Simulation summary

Lu₂S₂Se in P3̄m1, trigonal / PBE+D3(BJ) / lowest optical phonon at the zone centre (negative if imaginary) -39.27 cm⁻¹
Ga2TeSe in P-6m2 / PET-OMat-S+D3(BJ) (machine-learned potential) / lowest optical phonon at the zone centre (negative if imaginary) 18.84 cm⁻¹
WS3 in Pm-3m, +2.4% biaxial strain in the (111) plane / GFN1-xTB (tight binding) / lowest optical phonon at the zone centre (negative if imaginary) -81.56 cm⁻¹
PtRu in R3̄m, rhombohedral, (0001) in-plane biaxial strain of +1% / DFT (PBEsol) / lowest optical phonon at the zone centre (negative if imaginary) 121.4 cm⁻¹
CuIr in P6̄m2, hexagonal, (0001) in-plane biaxial strain of +2.25% / DFT (PBEsol) / lowest optical phonon at the zone centre (negative if imaginary) 113.9 cm⁻¹
rutile tin dioxide, uniaxially strained by -1% along [001] / rigid-ion Morse (force field) / lowest optical phonon at the zone centre (negative if imaginary) 170.6 cm⁻¹
SnGeS2 in Pmn21 / vdW-DF / lowest optical phonon at the zone centre (negative if imaginary) 28.31 cm⁻¹
AlCuSSe in R3m, rhombohedral, ε_biax = -2.25% in the (112̄0) plane, all other strains zero / DFT (PBE) / lowest optical phonon at the zone centre (negative if imaginary) 53.21 cm⁻¹
GaMnPt in F4̄3m, cubic, at the lattice parameters of MnPtSb / PET-OMat-S (machine-learned potential) / lowest optical phonon at the zone centre (negative if imaginary) 112.1 cm⁻¹
AlB2-type vanadium diboride in P6/mmm, hexagonal / r2SCAN meta-GGA / lowest optical phonon at the zone centre (negative if imaginary) 476.6 cm⁻¹
CrInNa₂O₄ in C2/m, monoclinic / DFT (PBE) / lowest optical phonon at the zone centre (negative if imaginary) 152.6 cm⁻¹
C₄TaTi₃ in Pm3̄m, cubic / SevenNet-0 (machine-learned potential) / lowest optical phonon at the zone centre (negative if imaginary) 144.7 cm⁻¹
Mg₄NaSc in F4̄3m, cubic / DFT (PBEsol) / lowest optical phonon at the zone centre (negative if imaginary) 81.86 cm⁻¹
chromium(II) bromide in C2/m, monoclinic / DFT-LDA (remark: not the ground state; doubtful: it relaxed to a cell whose proportions differ from the given one's by over 8%) / lowest optical phonon at the zone centre (negative if imaginary) 69.67 cm⁻¹
ordered SrSnSe₁.₅Te₁.₅ in Cm, monoclinic / MACE-MPA-0 (machine-learned potential) (remark: doubtful: it relaxed to a cell whose proportions differ from the given one's by over 8%) / lowest optical phonon at the zone centre (negative if imaginary) -35.87 cm⁻¹
TiW in Pm3̄m, cubic, uniaxially strained by +1.2% along [111] / EAM (force field) / lowest optical phonon at the zone centre (negative if imaginary) 238.7 cm⁻¹
indium bismuthide in P4/nmm, tetragonal, uniaxial ε_[001] = +2.4%, ε_⊥ = 0 / PBE+D3(BJ) / lowest optical phonon at the zone centre (negative if imaginary) 49.25 cm⁻¹
ordered Ge₂.₅Si₀.₅N₄ in F4̄3m, cubic / PET-MAD-S 1.6 (machine-learned potential) / lowest optical phonon at the zone centre (negative if imaginary) 152.8 cm⁻¹
Ge₄SiTa₃ in P4̄3m, cubic / r2SCAN meta-GGA / lowest optical phonon at the zone centre (negative if imaginary) -25.71 cm⁻¹
silicon carbide in P6̄m2, hexagonal, uniaxial ε_[11̄00] = +2%, ε_⊥ = 0 / rev-vdW-DF2 / lowest optical phonon at the zone centre (negative if imaginary) 60.93 cm⁻¹
ytterbium titanate in Fd3̄m, cubic, (001) in-plane biaxial strain of +1.5% / DFT (PBEsol) / lowest optical phonon at the zone centre (negative if imaginary) -53.75 cm⁻¹ / mean electronic relative permittivity 6.034 / long-wavelength refractive index (mean over directions) 2.456 / birefringence (extraordinary less ordinary index) -0.020
C₂CrHf in R3̄m, rhombohedral / MACE-MPA-0 (machine-learned potential) / lowest optical phonon at the zone centre (negative if imaginary) 143.2 cm⁻¹
SiGe in P-6m2, +1.6% uniaxial strain along [11-20], other dimensions held / DFT (PBE) / lowest optical phonon at the zone centre (negative if imaginary) 48.03 cm⁻¹
ilmenite-type LiNbO3 in R-3, at 12 GPa / PET-OMAD-S (machine-learned potential) / lowest optical phonon at the zone centre (negative if imaginary) 171.5 cm⁻¹